Relaxed structures from a DFT study of interstitial H in amorphous In-Sn-Zn oxide (In:Sn:Zn = 1:1:1)

They can include metastable forms and reference structures, such as a clean host or a free molecule. Learned potentials proposed many of the starting structures, and made any amorphous part.

A periodic cell (HIn20O90Sn20Zn20, charge +1), relaxed in r2SCAN:
151
Lattice="12.4666 0 0 0 12.4666 0 0 0 12.4666" pbc="T T T"
O 4.309 9.385 0.005
Sn 5.618 3.149 0.13
In 2.629 8.301 0.217
O 11.367 5.366 0.347
O 7.167 9.617 0.288
O 12.168 10.77 0.285
Sn 10.168 10.971 0.255
Zn 1.004 5.638 0.413
O 8.899 6.713 0.603
O 5.725 12.121 0.747
Sn 10.92 7.37 0.768
Zn 1.292 11.745 0.791
O 4.101 2.079 1.023
In 8.801 1.517 1.1
Zn 2.224 2.595 1.134
O 0.572 7.602 1.1
O 10.508 2.714 1.173
O 5.346 4.871 1.172
O 8.621 11.81 1.221
Zn 7.959 8.209 1.351
O 10.114 9.193 1.367
O 0.894 1.119 1.483
O 6.767 2.15 1.513
O 1.812 4.451 1.703
Zn 3.573 5.52 1.692
O 2.015 10.151 1.891
Sn 6.821 10.822 1.926
In 10.323 4.56 2.089
Zn 6.915 5.428 2.1
O 3.128 7.463 2.234
Sn 5.256 0.986 2.368
O 8.29 4.303 2.587
O 6.593 7.204 2.571
O 10.645 6.607 2.674
Zn 4.871 8.157 2.666
O 4.989 10.058 2.654
O 3.467 0.245 2.787
Sn 1.357 8.312 2.884
O 7.88 9.47 2.979
O 8.849 1.354 3.245
Zn 9.86 9.7 3.297
O 11.916 3.982 3.388
Sn 3.273 10.883 3.409
O 11.576 12.108 3.376
O 6.456 12.159 3.488
In 0.723 1.047 3.594
Sn 1.36 4.622 3.693
O 12.091 8.998 3.719
O 5.395 2.475 3.773
O 3.4 4.938 3.835
O 0.808 6.57 3.812
O 2.1 2.663 3.904
In 7.595 2.869 3.979
O 2.482 9.206 4.324
In 7.296 7.99 4.446
Sn 10.08 0.481 4.526
Sn 11.368 7.17 4.5
Zn 12.363 10.765 4.606
O 1.642 11.846 4.6
O 5.066 7.963 4.713
O 9.614 11.01 4.742
O 9.623 8.203 4.794
Sn 3.869 3.083 4.879
Zn 4.244 6.215 5.029
O 11.731 1.663 5.06
O 9.392 3.377 5.053
Sn 11.333 3.658 5.309
O 4.259 11.002 5.323
Zn 6.334 11.281 5.33
O 10.693 5.627 5.61
O 0.785 4.383 5.71
Sn 3.77 9.074 5.894
O 6.997 3.072 6.001
O 7.242 6.472 5.967
O 7.308 9.5 5.96
O 4.607 4.576 6.061
O 9.103 0.929 6.263
O 3.565 1.723 6.319
O 12.393 7.399 6.283
O 3.217 7.171 6.414
In 9.474 9.663 6.357
O 11.866 10.276 6.456
In 2.613 12.235 6.453
Zn 9.113 6.092 6.613
Sn 8.848 2.855 6.969
O 2.247 9.95 7.028
Sn 6.325 4.69 7.126
O 10.886 3.326 7.291
O 6.498 11.907 7.251
In 0.442 5.57 7.391
Sn 0.654 8.845 7.358
In 6.89 8.064 7.573
O 4.93 9.145 7.556
O 0.947 0.438 7.735
O 8.281 4.686 7.727
O 9.085 7.859 7.715
Zn 8.271 0.021 7.806
O 9.489 10.9 8.022
Zn 4.202 2.203 8.076
O 5.663 6.405 8.165
In 11.589 11.43 8.236
Sn 3.687 6.931 8.33
O 3.728 11.989 8.289
In 12.244 2.162 8.36
O 1.616 7.25 8.394
O 5.633 3.354 8.479
Sn 5.412 10.875 8.535
O 1.04 3.788 8.572
O 8.314 1.97 8.739
O 10.792 0.755 8.853
O 11.805 9.099 8.855
O 11.72 6.074 8.986
O 6.96 9.441 9.263
O 3.399 5.291 9.416
In 10.326 7.587 9.379
O 2.943 1.938 9.564
In 2.122 12.399 9.599
Zn 8.628 10.395 9.746
Zn 6.835 2.766 9.883
O 4.043 8.116 9.924
O 0.405 11.378 9.885
O 9.429 5.857 10.223
Zn 0.846 6.996 10.218
H 3.157 8.487 10.202
O 8.165 12.217 10.23
Sn 9.545 1.314 10.337
Sn 2.185 3.796 10.257
O 11.156 2.767 10.501
O 5.348 11.142 10.519
In 11.212 4.84 10.68
O 1.659 8.656 10.891
In 12.313 9.697 10.945
O 0.881 5.208 10.983
O 10.067 10.052 10.957
O 5.605 1.687 11.127
In 4.643 5.696 11.131
O 6.538 4.326 11.192
In 5.886 9.053 11.167
O 6.224 7.029 11.313
O 11.43 7.711 11.274
Zn 6.642 0.063 11.367
Zn 3.636 1.526 11.455
O 3.817 3.749 11.52
In 7.888 5.862 11.475
O 8.296 2.205 11.593
O 1.378 2.555 11.721
O 2.65 12.264 11.729
O 10.5 0.447 12.002
O 3.053 6.297 12.341
Zn 4.173 11.244 12.265
In 11.983 1.932 12.434

A periodic cell (HIn20O90Sn20Zn20, charge +1), relaxed in HSE06:
151
Lattice="12.4666 0 0 0 12.4666 0 0 0 12.4666" pbc="T T T"
In 11.938 1.958 0.021
Sn 5.629 3.128 0.142
In 2.635 8.31 0.203
O 12.206 10.758 0.243
O 7.132 9.59 0.294
Sn 10.217 10.964 0.259
O 11.338 5.369 0.364
Zn 0.982 5.645 0.425
O 8.887 6.726 0.598
O 5.777 12.154 0.74
Sn 10.913 7.377 0.772
Zn 1.315 11.754 0.772
O 4.11 2.079 1.026
Zn 2.217 2.586 1.127
O 0.566 7.603 1.106
In 8.788 1.448 1.201
O 10.448 2.692 1.245
O 5.333 4.86 1.152
O 8.667 11.758 1.248
Zn 7.945 8.204 1.368
O 10.144 9.205 1.377
O 0.876 1.12 1.507
O 6.762 2.175 1.559
O 1.802 4.45 1.712
Zn 3.554 5.517 1.682
O 2.017 10.147 1.894
Sn 6.812 10.816 1.906
In 10.296 4.571 2.1
Zn 6.881 5.409 2.121
O 3.128 7.472 2.211
Sn 5.265 0.98 2.37
O 6.586 7.194 2.588
O 4.978 10.058 2.606
O 8.278 4.332 2.664
O 10.648 6.616 2.667
Zn 4.864 8.159 2.685
O 3.488 0.226 2.771
Sn 1.368 8.313 2.874
O 7.86 9.471 2.977
O 8.817 1.317 3.335
Zn 9.823 9.738 3.306
O 11.908 3.992 3.382
Sn 3.282 10.873 3.391
O 6.444 12.136 3.469
O 11.571 12.142 3.46
In 0.72 1.05 3.621
Sn 1.348 4.626 3.694
O 12.128 8.998 3.732
O 5.388 2.449 3.798
O 3.377 4.932 3.847
O 0.81 6.573 3.804
O 2.082 2.672 3.926
In 7.592 2.871 4.015
O 2.513 9.197 4.304
In 7.282 7.997 4.444
Sn 11.376 7.188 4.483
Sn 10.085 0.502 4.611
Zn 12.393 10.762 4.628
O 1.669 11.853 4.593
O 5.057 7.969 4.716
O 9.64 8.225 4.784
O 9.604 11.036 4.777
Sn 3.861 3.084 4.866
Zn 4.234 6.215 5.038
O 11.746 1.693 5.115
O 9.398 3.326 5.081
Sn 11.314 3.693 5.288
O 4.257 10.992 5.305
Zn 6.339 11.274 5.331
O 10.65 5.64 5.535
O 0.755 4.404 5.709
O 7.221 6.484 5.948
Sn 3.77 9.073 5.899
O 7.025 3.068 6.031
O 4.636 4.562 6.024
O 7.322 9.488 5.953
O 3.552 1.743 6.313
O 12.367 7.383 6.29
O 9.165 0.944 6.384
O 3.24 7.177 6.433
In 9.475 9.654 6.353
In 2.664 12.222 6.431
O 11.894 10.275 6.477
Zn 9.1 6.125 6.573
Sn 8.868 2.883 7.012
O 2.241 9.905 7.009
Sn 6.333 4.707 7.1
O 6.514 11.899 7.247
O 10.91 3.373 7.281
In 0.424 5.558 7.405
Sn 0.645 8.823 7.359
O 4.965 9.191 7.523
In 6.877 8.069 7.565
O 0.997 0.416 7.675
O 8.278 4.724 7.691
O 9.071 7.86 7.709
Zn 8.277 0 7.873
O 9.546 10.868 8.01
In 12.328 2.125 8.119
Zn 4.163 2.263 8.069
O 5.643 6.409 8.128
In 11.589 11.44 8.233
Sn 3.671 6.9 8.338
O 3.731 11.958 8.28
O 1.6 7.206 8.373
O 5.612 3.401 8.453
Sn 5.432 10.885 8.533
O 1.017 3.767 8.579
O 8.389 2.136 8.841
O 10.929 0.811 8.915
O 11.803 9.03 8.854
O 11.7 6.035 8.995
O 6.969 9.412 9.268
O 3.375 5.282 9.438
In 10.325 7.555 9.351
O 2.905 1.944 9.55
In 2.135 12.388 9.579
Zn 8.65 10.368 9.729
Zn 6.804 2.824 9.848
O 0.481 11.268 9.78
O 4.013 8.152 9.857
O 8.209 12.239 9.992
O 9.402 5.88 10.231
Zn 0.831 6.976 10.208
H 3.13 8.494 10.163
Sn 2.138 3.783 10.276
Sn 9.585 1.319 10.356
O 5.447 11.188 10.499
O 10.988 2.821 10.704
In 11.175 4.854 10.705
O 1.639 8.616 10.894
In 12.31 9.671 10.92
O 0.851 5.195 10.994
O 10.073 10.072 10.967
O 5.58 1.731 11.095
O 6.614 4.292 11.25
In 4.616 5.663 11.154
In 5.878 9.057 11.15
Zn 6.781 0.2 11.321
O 6.168 7.014 11.273
O 11.396 7.707 11.282
Zn 3.635 1.547 11.43
O 3.794 3.739 11.516
In 7.863 5.918 11.466
O 8.183 1.831 11.69
O 1.333 2.56 11.737
O 2.672 12.277 11.693
O 10.552 0.413 11.996
Zn 4.253 11.303 12.204
O 3.043 6.305 12.336
O 4.269 9.429 12.377

A periodic cell (HIn20O90Sn20Zn20, charge +1), relaxed in r2SCAN:
151
Lattice="12.4666 0 0 0 12.4666 0 0 0 12.4666" pbc="T T T"
Sn 5.647 3.161 0.019
In 11.919 2.046 0.07
In 2.692 8.242 0.064
O 4.384 9.359 0.064
O 7.216 9.651 0.246
Zn 0.962 5.559 0.341
Sn 10.148 10.975 0.316
O 12.136 10.802 0.404
O 11.455 5.35 0.481
O 8.967 6.643 0.628
O 5.723 12.165 0.742
Sn 10.971 7.333 0.774
Zn 1.27 11.812 0.803
O 4.085 2.165 0.925
O 5.333 4.914 1.034
In 8.784 1.46 1.123
O 0.572 7.695 1.064
Zn 2.191 2.627 1.157
Zn 7.992 8.195 1.272
O 8.621 11.794 1.334
O 10.074 9.172 1.374
O 0.871 1.182 1.545
O 6.761 2.239 1.518
O 10.439 2.634 1.455
O 1.794 4.463 1.725
Zn 3.541 5.551 1.732
Zn 6.933 5.498 1.946
O 2.018 10.285 1.913
Sn 6.785 10.793 1.877
In 10.376 4.608 2.151
O 3.126 7.537 2.161
Sn 5.249 1.047 2.301
O 6.57 7.242 2.527
Zn 4.848 8.213 2.644
O 8.301 4.441 2.663
O 10.651 6.671 2.722
O 4.992 10.124 2.688
Sn 1.354 8.413 2.804
O 3.515 0.343 2.88
O 7.85 9.488 2.981
Zn 9.804 9.756 3.307
O 8.511 1.141 3.4
Sn 3.256 10.944 3.419
H 7.721 0.427 3.461
O 11.972 3.929 3.471
O 6.516 12.19 3.47
O 11.523 12.456 3.581
In 0.759 1.183 3.709
Sn 1.373 4.711 3.701
O 12.106 9.112 3.721
O 5.415 2.492 3.758
O 3.418 4.992 3.795
O 0.817 6.65 3.772
O 2.123 2.746 3.929
In 7.572 3.012 3.936
O 2.514 9.218 4.277
In 7.284 7.993 4.412
Sn 11.394 7.255 4.51
Zn 12.308 10.876 4.629
O 1.635 11.886 4.576
O 5.055 7.985 4.715
O 9.608 11.142 4.747
Sn 10.051 0.688 4.754
O 9.636 8.286 4.8
O 9.62 2.885 4.907
Sn 3.888 3.082 4.866
Zn 4.251 6.236 5.026
O 4.269 10.981 5.342
Sn 11.371 3.793 5.404
O 10.521 5.635 5.416
Zn 6.3 11.215 5.362
O 11.99 1.776 5.551
O 0.836 4.503 5.76
O 7.128 3.153 5.944
O 4.694 4.57 5.948
O 7.241 6.494 5.937
Sn 3.718 9.034 5.899
O 7.274 9.493 5.962
O 3.537 1.728 6.309
O 12.45 7.409 6.266
In 9.458 9.731 6.335
O 9.073 0.896 6.496
O 3.211 7.117 6.452
O 11.802 10.344 6.475
In 2.66 12.174 6.452
Zn 9.126 6.159 6.632
O 2.208 9.999 6.92
Sn 8.845 2.856 7.044
Sn 6.34 4.736 7.078
Sn 0.604 8.924 7.338
O 6.44 11.861 7.276
O 10.772 3.463 7.36
In 0.994 5.69 7.457
In 6.885 8.049 7.565
O 1.005 0.248 7.704
O 8.279 4.725 7.695
O 9.087 7.867 7.714
O 4.81 9.061 7.666
In 12.286 1.958 7.764
Zn 8.174 12.427 7.966
Zn 4.143 2.23 8.077
O 5.677 6.369 8.142
O 9.445 10.844 8.058
O 3.705 11.954 8.344
O 5.614 3.356 8.361
Sn 3.724 6.992 8.426
In 11.485 11.39 8.373
O 1.711 7.585 8.459
O 2.798 5.16 8.641
Sn 5.369 10.839 8.582
O 0.6 3.585 8.789
O 11.896 6.189 8.75
O 10.849 0.844 8.857
O 8.322 2.107 8.855
O 11.782 9.173 8.873
In 10.412 7.558 9.325
O 6.934 9.383 9.266
O 2.871 1.938 9.531
In 2.062 12.371 9.615
Zn 6.753 2.815 9.799
Zn 8.596 10.308 9.786
In 11.409 4.572 9.985
O 0.305 11.469 10.017
O 8.151 12.196 10.023
O 9.621 5.746 10.06
Sn 2.144 3.817 10.163
Zn 0.856 7.105 10.227
O 4.261 7.594 10.221
Sn 9.548 1.295 10.363
O 5.405 11.118 10.557
O 10.814 2.837 10.872
O 0.858 5.262 10.869
O 1.598 8.762 10.921
O 5.504 1.711 11.033
In 12.276 9.735 11.042
O 10.06 10.153 10.982
O 3.955 3.947 11.143
O 6.747 4.269 11.184
In 5.906 8.949 11.169
Zn 6.703 0.174 11.311
O 11.384 7.749 11.261
Zn 3.559 1.534 11.427
In 8.153 5.777 11.396
In 4.792 5.858 11.351
O 6.526 7.009 11.61
O 8.082 1.794 11.662
O 2.651 12.259 11.741
O 1.385 2.646 11.755
O 10.468 0.463 12.089
Zn 4.19 11.212 12.209
O 2.978 6.202 12.372

A periodic cell (HIn20O90Sn20Zn20, charge +1), relaxed in HSE06:
151
Lattice="12.4666 0 0 0 12.4666 0 0 0 12.4666" pbc="T T T"
Sn 5.652 3.162 0.029
In 11.909 2.037 0.082
In 2.674 8.243 0.08
O 7.178 9.639 0.258
Sn 10.16 10.978 0.307
Zn 0.949 5.566 0.364
O 12.139 10.816 0.363
O 11.438 5.367 0.491
O 8.959 6.666 0.626
O 5.726 12.167 0.739
Sn 10.961 7.346 0.784
Zn 1.273 11.811 0.807
O 4.092 2.167 0.922
O 5.327 4.903 1.043
In 8.785 1.453 1.114
O 0.56 7.699 1.091
Zn 2.187 2.626 1.151
Zn 7.975 8.199 1.287
O 8.628 11.788 1.314
O 10.423 2.643 1.441
O 10.09 9.193 1.38
O 6.761 2.227 1.505
O 0.862 1.183 1.559
O 1.789 4.462 1.743
Zn 3.529 5.55 1.741
O 2.01 10.289 1.934
Sn 6.779 10.798 1.87
Zn 6.919 5.491 1.974
In 10.373 4.612 2.154
O 3.121 7.549 2.163
Sn 5.255 1.041 2.291
O 6.567 7.237 2.552
O 8.299 4.429 2.67
O 10.655 6.674 2.724
Zn 4.84 8.221 2.675
O 4.982 10.131 2.661
Sn 1.358 8.411 2.82
O 3.534 0.331 2.872
O 7.834 9.493 2.982
Zn 9.785 9.762 3.316
O 8.515 1.127 3.404
Sn 3.262 10.944 3.42
O 6.514 12.188 3.445
H 7.734 0.424 3.453
O 11.967 3.945 3.472
O 11.533 12.465 3.619
In 0.768 1.18 3.724
O 5.421 2.483 3.749
Sn 1.368 4.708 3.714
O 12.132 9.101 3.747
O 3.402 4.986 3.812
O 0.819 6.645 3.779
In 7.589 2.997 3.937
O 2.119 2.75 3.952
O 2.537 9.218 4.272
In 7.273 8.002 4.419
Sn 11.402 7.252 4.51
O 1.655 11.896 4.585
O 5.051 7.993 4.728
Zn 12.322 10.873 4.651
Sn 10.054 0.694 4.763
Sn 3.898 3.079 4.85
O 9.653 8.29 4.806
O 9.625 11.149 4.768
O 9.633 2.865 4.892
Zn 4.246 6.235 5.04
O 4.264 10.979 5.338
Sn 11.366 3.788 5.393
O 10.529 5.633 5.406
Zn 6.288 11.211 5.369
O 11.996 1.789 5.554
O 0.814 4.51 5.763
O 7.158 3.163 5.934
O 4.728 4.555 5.918
O 7.248 6.507 5.927
Sn 3.717 9.04 5.908
O 7.287 9.487 5.963
O 3.558 1.741 6.299
O 12.437 7.404 6.275
In 9.46 9.723 6.334
O 9.088 0.913 6.502
O 3.224 7.131 6.458
O 11.821 10.343 6.5
In 2.667 12.183 6.457
Zn 9.128 6.174 6.614
O 2.195 9.979 6.909
Sn 8.851 2.864 7.05
Sn 6.358 4.743 7.057
O 10.769 3.455 7.334
Sn 0.604 8.907 7.347
O 6.443 11.85 7.281
In 0.953 5.671 7.468
In 6.88 8.054 7.565
O 4.83 9.088 7.647
O 1.033 0.29 7.701
O 8.284 4.731 7.672
O 9.079 7.864 7.731
In 12.275 1.962 7.764
Zn 8.185 12.42 7.949
O 9.457 10.832 8.046
Zn 4.133 2.292 8.065
O 5.665 6.372 8.088
O 5.637 3.379 8.346
O 3.694 11.924 8.339
Sn 3.708 6.936 8.411
O 1.705 7.554 8.446
In 11.483 11.378 8.37
O 2.767 5.128 8.622
Sn 5.366 10.836 8.574
O 0.573 3.572 8.819
O 11.886 6.164 8.777
O 10.868 0.831 8.868
O 8.351 2.145 8.867
O 11.777 9.136 8.869
In 10.411 7.537 9.327
O 6.926 9.371 9.273
O 2.872 1.951 9.527
In 2.067 12.383 9.6
Zn 6.768 2.853 9.798
Zn 8.591 10.322 9.775
In 11.407 4.577 10.041
O 0.345 11.407 9.954
O 8.167 12.216 9.992
O 9.618 5.745 10.091
Sn 2.121 3.806 10.172
Zn 0.855 7.093 10.22
O 4.256 7.544 10.183
Sn 9.559 1.297 10.358
O 5.428 11.13 10.534
O 10.819 2.828 10.88
O 0.859 5.256 10.887
O 1.571 8.731 10.946
O 5.519 1.74 11.035
In 12.266 9.723 11.027
O 10.053 10.167 10.983
O 3.935 3.957 11.137
O 6.765 4.267 11.222
In 5.896 8.941 11.161
Zn 6.715 0.193 11.288
O 11.349 7.761 11.277
Zn 3.578 1.547 11.411
In 8.142 5.799 11.407
In 4.77 5.857 11.366
O 6.501 7.002 11.591
O 8.1 1.77 11.661
O 2.659 12.275 11.713
O 1.363 2.648 11.763
O 10.478 0.462 12.082
Zn 4.204 11.225 12.178
O 2.978 6.214 12.389
O 4.348 9.364 12.462

A periodic cell (HIn20O90Sn20Zn20, charge +1), relaxed in r2SCAN:
151
Lattice="12.4666 0 0 0 12.4666 0 0 0 12.4666" pbc="T T T"
Sn 5.622 3.151 0.017
O 4.383 9.37 0.038
In 11.93 1.956 0.064
In 2.69 8.269 0.093
O 7.209 9.638 0.228
O 11.412 5.311 0.325
Sn 10.135 10.948 0.302
Zn 0.999 5.616 0.388
O 12.127 10.782 0.387
O 8.954 6.639 0.638
O 5.718 12.155 0.725
Sn 10.949 7.332 0.753
Zn 1.272 11.774 0.798
O 4.067 2.145 0.925
In 8.769 1.441 1.103
O 5.328 4.885 1.057
O 0.563 7.624 1.077
Zn 2.177 2.626 1.156
Zn 7.951 8.176 1.268
O 8.608 11.774 1.312
O 10.446 2.593 1.432
O 10.073 9.158 1.378
O 0.879 1.148 1.542
O 6.749 2.216 1.504
O 1.786 4.462 1.734
Zn 3.555 5.54 1.753
O 2.01 10.234 1.898
Sn 6.769 10.777 1.858
Zn 6.926 5.466 1.962
In 10.382 4.565 2.095
O 3.12 7.525 2.187
Sn 5.237 1.026 2.293
O 6.565 7.212 2.533
O 8.31 4.4 2.624
O 10.715 6.599 2.669
Zn 4.848 8.19 2.66
O 4.977 10.101 2.667
Sn 1.348 8.375 2.823
O 3.501 0.311 2.857
O 7.831 9.471 2.964
Zn 9.782 9.748 3.296
H 7.72 0.395 3.438
O 8.506 1.101 3.373
O 11.982 3.906 3.43
Sn 3.248 10.917 3.41
O 6.497 12.164 3.456
O 11.518 12.419 3.552
In 0.752 1.158 3.705
Sn 1.377 4.69 3.721
O 12.1 9.067 3.722
O 5.413 2.465 3.754
O 3.419 4.974 3.8
O 0.823 6.629 3.813
O 2.124 2.726 3.929
In 7.578 2.979 3.912
O 2.504 9.204 4.286
In 7.285 7.978 4.409
Sn 11.377 7.211 4.501
Zn 12.292 10.848 4.611
O 1.626 11.858 4.566
Sn 10.054 0.668 4.735
O 5.06 7.978 4.713
O 9.609 11.118 4.741
O 9.616 2.838 4.848
O 9.621 8.255 4.76
Sn 3.891 3.062 4.866
Zn 4.258 6.223 5.027
O 10.467 5.586 5.346
O 4.26 10.972 5.333
Sn 11.354 3.753 5.352
Zn 6.298 11.201 5.351
O 11.982 1.738 5.521
O 0.799 4.477 5.766
O 7.142 3.152 5.922
O 4.695 4.551 5.946
O 7.235 6.478 5.931
Sn 3.722 9.028 5.902
O 7.283 9.481 5.953
O 3.533 1.708 6.306
O 12.329 7.333 6.319
In 9.468 9.698 6.323
O 3.228 7.119 6.439
In 2.638 12.156 6.443
O 9.066 0.883 6.476
O 11.801 10.299 6.453
Zn 9.122 6.131 6.613
O 2.189 9.963 6.927
Sn 8.846 2.841 7.034
Sn 6.345 4.719 7.071
O 10.769 3.446 7.291
Sn 0.594 8.855 7.313
O 6.445 11.858 7.261
In 0.883 5.54 7.567
In 6.875 8.035 7.554
O 4.83 9.069 7.647
O 0.982 0.253 7.692
O 8.281 4.709 7.692
O 9.088 7.846 7.688
In 12.267 1.985 7.786
Zn 8.187 12.41 7.95
O 9.46 10.827 8.042
Zn 4.141 2.219 8.071
O 5.673 6.348 8.131
In 11.506 11.385 8.33
O 3.691 11.934 8.326
O 5.622 3.332 8.35
Sn 3.701 6.926 8.401
O 1.686 7.506 8.432
O 2.807 5.1 8.636
Sn 5.369 10.837 8.561
O 10.841 0.833 8.838
O 8.323 2.101 8.845
O 0.602 3.6 8.8
O 11.882 6.145 8.916
O 11.792 9.155 8.861
In 10.398 7.558 9.311
O 6.941 9.365 9.259
O 2.877 1.911 9.53
In 2.055 12.357 9.6
Zn 6.757 2.809 9.8
Zn 8.6 10.303 9.768
O 0.289 11.471 10.004
O 8.159 12.19 10.011
O 9.56 5.786 10.106
Sn 2.138 3.779 10.165
Zn 0.883 7.111 10.225
O 4.247 7.566 10.182
Sn 9.555 1.299 10.345
In 11.383 4.732 10.432
O 5.408 11.12 10.533
O 10.857 2.81 10.878
O 0.956 5.278 10.929
O 1.599 8.763 10.935
O 5.496 1.701 11.032
In 12.268 9.73 11.014
O 10.047 10.107 10.978
In 5.892 8.947 11.144
O 3.934 3.932 11.17
O 6.709 4.272 11.177
Zn 6.706 0.172 11.287
In 4.761 5.851 11.342
O 11.384 7.738 11.262
Zn 3.549 1.509 11.433
In 8.082 5.799 11.418
O 8.088 1.808 11.64
O 6.468 7.018 11.667
O 2.636 12.235 11.729
O 1.383 2.608 11.751
O 10.453 0.428 12.065
Zn 4.195 11.219 12.186
O 3.012 6.234 12.413

A periodic cell (HIn20O90Sn20Zn20, charge +1), relaxed in HSE06:
151
Lattice="12.4666 0 0 0 12.4666 0 0 0 12.4666" pbc="T T T"
Sn 5.616 3.159 0.027
In 11.921 1.958 0.074
In 2.673 8.274 0.103
O 7.171 9.63 0.241
O 11.389 5.328 0.336
O 12.134 10.794 0.344
Sn 10.152 10.959 0.291
Zn 0.993 5.628 0.405
O 8.944 6.668 0.638
O 5.722 12.161 0.724
Sn 10.935 7.353 0.765
Zn 1.276 11.776 0.795
O 4.072 2.144 0.925
In 8.766 1.44 1.096
O 5.314 4.876 1.073
O 0.547 7.629 1.1
Zn 2.172 2.624 1.151
Zn 7.929 8.183 1.286
O 8.618 11.775 1.287
O 10.424 2.614 1.411
O 10.091 9.186 1.384
O 6.746 2.21 1.49
O 0.867 1.151 1.556
O 1.779 4.462 1.749
Zn 3.538 5.541 1.76
O 2.003 10.238 1.917
Sn 6.765 10.787 1.851
Zn 6.901 5.458 1.999
In 10.371 4.572 2.11
O 3.114 7.538 2.182
Sn 5.244 1.023 2.285
O 8.301 4.393 2.639
O 6.561 7.211 2.558
O 4.968 10.111 2.638
O 10.713 6.603 2.667
Zn 4.839 8.202 2.687
Sn 1.352 8.375 2.835
O 3.521 0.3 2.853
O 7.816 9.482 2.964
Zn 9.764 9.761 3.304
H 7.731 0.394 3.432
O 8.509 1.091 3.377
O 11.978 3.922 3.428
Sn 3.254 10.916 3.41
O 6.497 12.165 3.433
O 11.529 12.427 3.592
In 0.763 1.154 3.719
O 5.418 2.457 3.749
Sn 1.37 4.689 3.732
O 12.124 9.058 3.743
O 3.402 4.971 3.819
O 0.821 6.626 3.811
In 7.595 2.965 3.921
O 2.119 2.73 3.95
O 2.528 9.203 4.277
In 7.276 7.991 4.416
Sn 11.382 7.209 4.498
Zn 12.31 10.843 4.635
O 1.646 11.867 4.575
Sn 10.058 0.675 4.744
O 5.056 7.988 4.722
O 9.634 2.818 4.829
O 9.634 8.26 4.76
O 9.622 11.128 4.762
Sn 3.899 3.059 4.853
Zn 4.258 6.221 5.042
Sn 11.351 3.752 5.34
O 10.468 5.581 5.323
O 4.255 10.968 5.33
Zn 6.288 11.196 5.361
O 11.99 1.752 5.521
O 0.775 4.493 5.763
O 7.177 3.162 5.919
O 4.731 4.535 5.918
O 7.235 6.491 5.919
Sn 3.72 9.032 5.911
O 7.296 9.477 5.954
O 3.55 1.722 6.3
O 12.299 7.329 6.323
In 9.475 9.689 6.322
O 3.246 7.13 6.448
In 2.648 12.162 6.448
O 9.089 0.906 6.487
O 11.816 10.29 6.476
Zn 9.12 6.147 6.583
O 2.174 9.929 6.916
Sn 8.858 2.854 7.047
Sn 6.363 4.727 7.055
O 10.773 3.44 7.268
Sn 0.59 8.824 7.318
O 6.452 11.851 7.267
In 0.85 5.484 7.599
In 6.87 8.041 7.553
O 4.855 9.1 7.625
O 1.005 0.271 7.686
O 8.289 4.722 7.668
O 9.081 7.845 7.694
In 12.264 1.977 7.77
Zn 8.205 12.401 7.932
O 9.478 10.816 8.031
Zn 4.132 2.283 8.063
O 5.665 6.352 8.084
O 5.649 3.354 8.34
In 11.513 11.371 8.325
O 3.679 11.895 8.319
Sn 3.686 6.87 8.388
O 1.667 7.448 8.412
O 2.801 5.066 8.641
Sn 5.37 10.838 8.553
O 0.648 3.562 8.759
O 10.87 0.82 8.851
O 8.36 2.15 8.864
O 11.786 9.107 8.857
O 11.86 6.093 8.952
In 10.398 7.526 9.296
O 6.937 9.354 9.269
O 2.89 1.91 9.535
In 2.061 12.361 9.587
Zn 6.776 2.849 9.806
Zn 8.6 10.319 9.758
O 0.333 11.399 9.944
O 8.184 12.215 9.979
O 9.529 5.804 10.141
O 4.238 7.524 10.143
Sn 2.114 3.756 10.174
Zn 0.88 7.079 10.216
Sn 9.576 1.31 10.339
In 11.334 4.772 10.543
O 5.435 11.136 10.51
O 10.874 2.817 10.878
O 0.941 5.247 10.943
O 5.516 1.73 11.038
O 1.566 8.717 10.954
In 12.255 9.707 10.998
O 10.043 10.121 10.982
In 5.884 8.948 11.137
O 3.914 3.938 11.176
O 6.719 4.277 11.218
Zn 6.726 0.196 11.26
In 4.725 5.851 11.349
O 11.345 7.736 11.276
Zn 3.571 1.513 11.421
In 8.049 5.835 11.438
O 8.114 1.79 11.635
O 6.423 7.018 11.663
O 2.645 12.245 11.705
O 1.365 2.598 11.757
O 10.472 0.434 12.055
Zn 4.214 11.235 12.16
O 2.997 6.247 12.422
O 4.345 9.377 12.435
